Computed values

Crystal & Symmetry & System & Theory & Remark & Result \\
\hline
MoP & P-6m2 & free-standing 3.98 nm thick (0001) film, 25 atomic layers, both faces Mo-terminated, 300 K, current along [11-20], by projection on atomic spheres & DFT (r2SCAN) & - & share of the ballistic conductance (layer 1 from the top, Mo) 8.4 %; share of the ballistic conductance (layer 2 from the top, P) 0.3 %; share of the ballistic conductance (layer 3 from the top, Mo) 9.4 %; share of the ballistic conductance (layer 4 from the top, P) 0.5 %; share of the ballistic conductance (layer 5 from the top, Mo) 7.0 %; share of the ballistic conductance (layer 6 from the top, P) 0.5 % \\
amorphous SiO2 with 4.1 OH per nm² & - & reaction Ru(acac)2(CO)2 → Ru(acac)2(CO)* + CO (Ru(acac)2(CO)2 = bis(acetylacetonato)dicarbonylruthenium) at a full inhibitor layer of bis(dimethylamino)dimethylsilane (bound by SiMe2(NMe2)2 + H* → SiC4H12N* + C2H7N; 2.1 per nm²), less one molecule per cell,, 1.45 nm² cell, gas at 10 Pa & transition-state theory on ωB97M-V//r2SCAN+rVV10 & not checked against measurements; an unconfirmed saddle; one patch of a glass that a learned potential made; the reference layer relaxed to a lower form; the slab has a lower form; with estimated vibrations & log10 of the net rate per site in s⁻¹, ignoring competing reactions (150 °C) -12.9; log10 of the net rate per site in s⁻¹, ignoring competing reactions (250 °C) -11.0; log10 of the net rate per site in s⁻¹, ignoring competing reactions (350 °C) -9.9 \\
aqueous cleavage of the Si-N bond of Si(NH2)2-NH in the ring Si(NH2)2NH(SiH2NH) (a cluster model of silicon nitride) by HF with H3O⁺ & - & 3 additional explicit water molecules, 1 M preassociated etchant, associative pathway & B3LYP-D4/C-PCM & this method missed its lab check; ωB97M-V's Si-N barriers are far below those from measured etch rates & Gibbs energy rise at 25 °C (between the two points that set ωB97M-V's barrier) 20.3 kJ/mol \\
an O vacancy holding one H in amorphous In-Ga-Zn oxide (In:Ga:Zn = 1:2:1) & - & mean over sites & HSE06 (relaxed in HSE06) + transition-state theory with r2SCAN prefactors & a learned potential made the glass; not checked against measurements; in r2SCAN it would probably ionise first at some sites & log10 of the lowest-barrier hop's rate per second (charge +1, H moves among the metals, at 100 °C) -8.3; log10 of the lowest-barrier hop's rate per second (charge +1, H moves among the metals, at 250 °C) -2.0; log10 of the lowest-barrier hop's rate per second (charge +1, H moves among the metals, at 400 °C) 1.4 \\
amorphous HfO$_{2}$ with 6.7×10¹⁴ OH/cm² & - & (cyclopentadienyl)tris(dimethylamido)hafnium adsorbed on a full inhibitor layer of methanethiol (bound by MeSH + OH* → CH3S* + H2O; 3.3 per nm²), simulation cell cross-section 1.19 nm² & transition-state theory on optB88-vdW//r2SCAN+rVV10 & not checked against measurements; one patch of a glass that a learned potential made; with estimated vibrations & Arrhenius activation energy of molecular desorption (250 °C) 1.15 eV; log10 of the rate constant of molecular desorption in s⁻¹ (150 °C) 5.4; log10 of the rate constant of molecular desorption in s⁻¹ (250 °C) 8.1; log10 of the rate constant of molecular desorption in s⁻¹ (350 °C) 9.8 \\
amorphous InGaZnO4 & - & Zn atom (bonded to 4 O at 1.87 to 2.19 Å) (the lower in coupling of 2 such), defect-free, quenched sample 2 & HSE06 on r2SCAN geometries & such values missed their lab check; a learned potential made the glass & quadrupole coupling C_Q of ⁶⁷Zn -32.7 MHz \\
HI/α-Al$_{2}$O$_{3}$(0001) adsorption system, fluorinated surface with 15.3 bridging fluorine atoms/nm² & - & molecular adsorption, coverage 0.73 nm⁻² & r2SCAN+rVV10 & - & net Bader charge on the adsorbate 0.02 e; vacuum level shift on adsorption 0.13 eV \\
a-Si$_{2}$N$_{2}$O (1.7 NH$_{2}$ nm⁻², 3.4 OH nm⁻², 3.4 NH nm⁻²) & - & etch step (*NH)(*O)SiF2 + HCl(g) → (*O)SiClF2···*NH2 (HCl adding across the Si-N back bond; once the site has reacted with 1 HF), at the Si initially coordinated to two F (1.58, 1.60 Å), one O (1.62 Å) and one N (1.68 Å), 1.18 nm² surface cell & rev-vdW-DF2//r2SCAN+rVV10 & not checked against measurements; its edge-sharing tetrahedra may be unusually reactive; one patch of a glass that a learned potential made; one site of one small amorphous model; other bonds change too; the surface is metastable, as it has a lower form & reaction energy (from the separated reactants to the product) -0.35 eV \\
AlI2 adsorbed on Al/Sc-terminated Al3Sc(111) & - & - & RPBE//rev-vdW-DF2 & the same calculation in rev-vdW-DF2 missed its lab check & formation energy (against Al(s), HI(g) and H2(g)) -2.56 eV \\
AlH(CH$_{3}$)$_{2}$Br* → AlH(CH$_{3}$)$_{2}$* + Br* step on the Al-terminated γ-TiAl(110) slab & - & - & harmonic transition-state theory on r2SCAN+rVV10//rev-vdW-DF2 & the same calculation in rev-vdW-DF2 missed its lab check on barriers; a bond is so stretched that an adsorbate may be little more than its pieces; the barrier may be far too high, as the path may not begin at the reactant's lowest pose; an earlier saddle may be higher; the slab's lower magnetic state isn't used & log10 of the forward rate constant in s⁻¹ (200 °C) 5.5; log10 of the forward rate constant in s⁻¹ (300 °C) 6.8; log10 of the forward rate constant in s⁻¹ (400 °C) 7.8 \\
Si(111), with one H on each top Si atom, after adsorbing 5.2 HF per nm² & - & 1.15 nm² cell & r2SCAN+rVV10 & a rebuilt layer, which a real surface needn't reach; this method missed its lab check on level shifts & highest occupied level of the slab (relative to vacuum) -5.79 eV; lowest unoccupied level of the slab (relative to vacuum) -4.34 eV \\
amorphous Si$_{3}$N$_{4}$ terminated with 4.3 F atoms and 4.3 NH groups per nm² & - & etch step F2(g) → F (on a further H) + F (on a further N), with the surface's N-H parted, which frees HF (the first reaction of F2 near the Si-N back bond of (*N)SiF3; once the site has reacted with 2 HF), at a site with one Si that starts bonded to F at 1.57, F at 1.58, F at 1.58 and N at 1.67 Å, 1.16 nm² cell & r2SCAN+rVV10 & one patch of a glass that a learned potential made; one site of one small amorphous model; the surface is metastable, as it has a lower form & zero-point correction to the adsorption energy before reaction 0.02 eV \\
F in place of one Pd atom 1.9 Å below the Pd(100) surface & - & - & BEEF-vdW on rescaled rev-vdW-DF2 geometries & the same calculation in rev-vdW-DF2 missed its lab check on pure metals; metastable, as the impurity lies over 1 eV lower away from the site & substitution energy (F taken from gaseous HF minus ½ H2, Pd returned to solid Pd) 2.53 eV; segregation energy (from the like site 3.9 Å deep, negative if this site is favored) 0.07 eV \\
reaction Ru(acac)3* → Ru(CH3C(O)CHC(CH2)O)(acac)2* + H* on Ru(0001) precovered with 12.6 Si per nm² & - & 1.59 nm² cell, acac: acetylacetonate & harmonic transition-state theory on optB88-vdW//rev-vdW-DF2 & the same calculation in rev-vdW-DF2 missed its lab check on clean surfaces' barriers; the surface itself rearranges; an adsorbed state may be short-lived; the layer has a lower arrangement that the search missed; the barrier may be far too high, as the path may not begin at the reactant's lowest pose; the layer rearranges into a lower form than its reference; the search may have missed a lower arrangement of the layer; only an estimate, as no saddle converged; may be too fast, as any rise to the separated fragments isn't counted & log10 of the forward rate constant in s⁻¹ (200 °C) 7.8; log10 of the forward rate constant in s⁻¹ (300 °C) 8.4; log10 of the forward rate constant in s⁻¹ (400 °C) 8.8 \\
decomposition step of surface-bound cyclic C(CHCH)CCHCHCH to cyclic C(CCH)CCHCHCH plus adsorbed H on Rh(211) & - & - & r2SCAN+rVV10//rev-vdW-DF2 & the same calculation in rev-vdW-DF2 missed its lab check; the slab's lower magnetic state isn't used & activation barrier from the adsorbed reactant 0.43 eV \\
wurtzite GaN & P63mc & B on Ga's site next to Zn on Ga's site, charge -1, C1 symmetry, local vibrational mode: the 3rd highest of 8 & HSE06 at r2SCAN's lattice & may lie within the host's longitudinal optical band & harmonic wavenumber 763 cm-1 \\
Σ17 (223)[1$\bar{1}$0] symmetric tilt boundary of a rock-salt TiN bicrystal & - & - & RPBE & not checked against measurements & work of separation 2.88 J/m² \\
amorphous In-Ga-O with In:Ga = 1:2 & - & O atom (neighbours Ga at 1.88 Å (which has 4 O), Ga at 2.08 Å (5 O), In at 2.22 Å (5 O), In at 2.35 Å (6 O); 2.41 Å from the defect) at an O vacancy (charge +1; the missing O was bonded to 1 In and 2 Ga; nearest metals Ga at 1.5 Å, Ga at 1.9 Å, In at 2.4 Å, Ga at 3.5 Å and Ga at 3.5 Å) & LAK on r2SCAN geometries & not checked against measurements; a learned potential made the glass; this form is never the stable one in HSE06 & isotropic ¹⁷O hyperfine coupling -43.5 MHz; principal ¹⁷O hyperfine value (smallest in size) -30.6 MHz; principal ¹⁷O hyperfine value (middle in size) -30.8 MHz; principal ¹⁷O hyperfine value (largest in size) -69.1 MHz \\
amorphous Ga-Zn-O with Ga:Zn = 5:1 & - & Ga atom (bonded to 4 O at 1.80 to 1.92 Å), melt-quench model no. 1, without defects & HSE06 on r2SCAN geometries & such values missed their lab check; a learned potential made the glass & quadrupole coupling C_Q of ⁷¹Ga 17.3 MHz \\
gas-phase reaction NbCl4(OH) → NbCl4 + OH & - & - & a collision-limit estimate on ωB97M(2)//PBE0-D3(BJ) & not checked against measurements & log10 of an upper bound on the high-pressure rate constant in s⁻¹ (200 °C) -20.5; log10 of an upper bound on the high-pressure rate constant in s⁻¹ (300 °C) -13.9; log10 of an upper bound on the high-pressure rate constant in s⁻¹ (400 °C) -9.2 \\
the reaction TiI4(g) + 4 SiH2I2(g) → TiSi2(s) + 2 SiI2(g) + 8 HI(g) & - & - & optB88-vdW//rev-vdW-DF2 & this method missed its lab check, putting depositions too far uphill & electronic reaction energy 8.27 eV; reaction free energy with each gas at 1 bar (200 °C) 4.79 eV; reaction free energy with each gas at 1 bar (300 °C) 4.15 eV; reaction free energy with each gas at 1 bar (400 °C) 3.51 eV \\
gaseous OBr2 & - & name: oxygen dibromide & ωB97X-D3(BJ) & - & O-Br distance (center to ligand) 1.819 Å; Br-O-Br angle 113 degrees \\
interstitial Cl in amorphous Ga2O3 & - & at a site where it rests at charge -1 as a chloride ion, with Cl bonded to Ga at 2.38 Å, Ga at 2.54 Å, Fermi level at the conduction band minimum, against ½Cl2 & DD-PBE0 & a learned potential made the glass; not checked against measurements; one site in one model & formation energy (charge -1) -1.92 eV \\
P substituting for W at the coincidence interface of tetragonal WSi2(110) with Si-terminated 3C-SiC(111) & - & 1 solute per 0.71 nm², 4:9 surface unit cell match, twist angle 0.2°, SiC strain -1.7% and -2.5% & RPBE & the same calculation in r2SCAN missed its lab check; an idealized interface, with no sites tried inside the SiC; includes a transfer of charge that parted faces wouldn't have & Rice-Wang change in the work of separation per solute atom (negative if embrittling) (solute on the SiC fracture surface) -3.46 eV \\